Q: What does HSE06 give for a Re dopant on a Ga site in β-Ga₂O₃ (space group No. 12) (charge +1, spin 3/2, on the Ga site with 6 O at a mean 2.00 Å, about Cs symmetry, nucleus: Re with 6 O at 2.00 to 2.06 Å, part of the defect and with the most spin) (remark: transition-metal guests' couplings missed their lab check; the orbital term is left out, and may be large)?
A: The anisotropic ¹⁸⁷Re hyperfine constant b (A∥ = a + 2b) is 7.44 MHz.